First-principles data

RhBiS (space group P2_13) was studied in r²SCAN (remark: signs depend on the cell's orientation), where its second-order nonlinear coefficient d14 equals -192 pm/V. Within r²SCAN, Mo2WTe6 (space group P3m1) (remark: signs depend on the cell's orientation) is found to have a second-order nonlinear coefficient d22 of -6.90 pm/V, a second-order nonlinear coefficient d33 of -3.75 pm/V and a second-order nonlinear coefficient d31 of 1.10 pm/V.